compound & symmetry & case & experiment & theory & remark & result \\
\hline
Heusler GaNi2Ti & Fm-3m & - & - & revTPSS & - & density of states within about 0.2 eV of the Fermi level 0.817 states/eV per atom; mean Fermi velocity 2.799 10⁵ m/s \\
CPZr2 & P-3m1 & - & - & PBE & - & density of states within about 0.2 eV of the Fermi level 0.582 states/eV per atom; mean Fermi velocity 3.172 10⁵ m/s \\
NiPdSn2 & P-3m1 & - & - & LDA & - & density of states within about 0.2 eV of the Fermi level 0.495 states/eV per atom; mean Fermi velocity 7.380 10⁵ m/s \\
AuCd & P63/mmc & - & - & r2SCAN & - & density of states within about 0.2 eV of the Fermi level 0.254 states/eV per atom; mean Fermi velocity 11.74 10⁵ m/s \\
antifluorite Mg2Sn & Fm-3m & 2 GPa & - & revPBE & doubtful & density of states within about 0.2 eV of the Fermi level 0.063 states/eV per atom \\
Ga & Cmce & - & - & PBEsol & - & density of states within about 0.2 eV of the Fermi level 0.218 states/eV per atom; mean Fermi velocity 7.838 10⁵ m/s; Drude plasma energy (mean over directions) 6.240 eV; resistivity times mean free path, ρλ (mean over directions) 15.74 10⁻¹⁶ Ω m² \\
diamond-cubic Ge & Fd-3m & at 1.5 GPa & - & GFN1-xTB (tight binding) & - & density of states within about 0.2 eV of the Fermi level 0.027 states/eV per atom \\
B2 MgSc & - & - & - & rVV10 & - & density of states within about 0.2 eV of the Fermi level 1.232 states/eV per atom; mean Fermi velocity 3.073 10⁵ m/s; Drude plasma energy (mean over directions) 4.255 eV; resistivity times mean free path, ρλ (mean over directions) 10.04 10⁻¹⁶ Ω m² \\
AsNi & P63/mmc & at the lattice parameters of NiSb & - & r2SCAN & - & density of states within about 0.2 eV of the Fermi level 0.716 states/eV per atom; mean Fermi velocity 4.869 10⁵ m/s; spin polarisation near the Fermi level -5.87 %; largest spin moment on one atom 0.089 μB \\
HfN4Nb2Zr & P-6m2 & - & - & rev-vdW-DF2 & - & density of states within about 0.2 eV of the Fermi level 0.361 states/eV per atom \\
AlAs2Ga & R-3m & - & - & r2SCAN & - & density of states within about 0.2 eV of the Fermi level 0.483 states/eV per atom; mean Fermi velocity 7.266 10⁵ m/s \\
D022 Al3Ti & - & - & - & r2SCAN & - & density of states within about 0.2 eV of the Fermi level 0.404 states/eV per atom; mean Fermi velocity 5.002 10⁵ m/s \\
body-centered cubic V & - & biaxially strained by +0.75% in the (110) plane & unstrained V (Im-3m): plasma energy 5.2 eV & r2SCAN & - & density of states within about 0.2 eV of the Fermi level 1.664 states/eV per atom; mean Fermi velocity 4.114 10⁵ m/s; Drude plasma energy (mean over directions) 8.173 eV; resistivity times mean free path, ρλ (mean over directions) 3.550 10⁻¹⁶ Ω m²; energy relative to the unstrained cell 0.736 meV/atom; mean in-plane stress, positive in tension 0.920 GPa \\
AlCu & P-6m2 & - & - & PBEsol & - & density of states within about 0.2 eV of the Fermi level 0.231 states/eV per atom; mean Fermi velocity 8.391 10⁵ m/s; Drude plasma energy (mean over directions) 6.215 eV; Drude plasma energy (in the basal plane) 6.167 eV; Drude plasma energy (along c) 6.309 eV; resistivity times mean free path, ρλ (mean over directions) 12.73 10⁻¹⁶ Ω m² \\
hcp Y & - & - & shear modulus 25.6 GPa (298 K), Young's modulus 65 GPa, C11 77.9 GPa (hcp, single crystal, 300 K), C12 28.5 GPa (single crystal, 300 K) & r2SCAN & - & density of states within about 0.2 eV of the Fermi level 1.861 states/eV per atom; mean Fermi velocity 2.806 10⁵ m/s; shear modulus (Hill average) 25.12 GPa; Young's modulus (Hill average) 62.47 GPa; elastic constant C11 77.82 GPa; elastic constant C12 28.59 GPa \\
Ni2ScSi2 & I4/mmm & - & - & WC & - & density of states within about 0.2 eV of the Fermi level 0.701 states/eV per atom \\
WMoGeSi & Pmm2 & - & - & r2SCAN & - & density of states within about 0.2 eV of the Fermi level 0.341 states/eV per atom; mean Fermi velocity 4.312 10⁵ m/s; Drude plasma energy (mean over directions) 3.486 eV; resistivity times mean free path, ρλ (mean over directions) 19.61 10⁻¹⁶ Ω m² \\
AsSn & I4mm & at the lattice parameters of SnP & - & LDA (VWN) & - & density of states within about 0.2 eV of the Fermi level 0.244 states/eV per atom; mean Fermi velocity 14.33 10⁵ m/s \\
Al2Ge2La & P-3m1 & - & - & PBEsol & - & density of states within about 0.2 eV of the Fermi level 0.366 states/eV per atom; Drude plasma energy (mean over directions) 4.381 eV; Drude plasma energy (in the basal plane) 5.158 eV; Drude plasma energy (along c) 2.092 eV; resistivity times mean free path, ρλ (mean over directions) 17.77 10⁻¹⁶ Ω m²; resistivity times mean free path, ρλ (in the basal plane) 13.20 10⁻¹⁶ Ω m² \\
Pt2Cu3 & P-3m1 & - & - & r2SCAN & doubtful & density of states within about 0.2 eV of the Fermi level 0.626 states/eV per atom \\
CRuTi2 & P63/mmc & - & - & PBE & - & density of states within about 0.2 eV of the Fermi level 0.692 states/eV per atom \\
B2TiV & P4/mmm & at the lattice parameters of TiVC2 & - & PBEsol & - & density of states within about 0.2 eV of the Fermi level 0.336 states/eV per atom; mean Fermi velocity 6.393 10⁵ m/s; Drude plasma energy (mean over directions) 6.414 eV; Drude plasma energy (in the basal plane) 6.380 eV; Drude plasma energy (along c) 6.482 eV; resistivity times mean free path, ρλ (mean over directions) 7.941 10⁻¹⁶ Ω m² \\
ZrTaC2 & P-6m2 & - & - & PW91 & - & density of states within about 0.2 eV of the Fermi level 0.538 states/eV per atom; mean Fermi velocity 4.165 10⁵ m/s \\
AlMoNiRu & P4mm & - & - & LDA & - & density of states within about 0.2 eV of the Fermi level 0.725 states/eV per atom; mean Fermi velocity 3.733 10⁵ m/s \\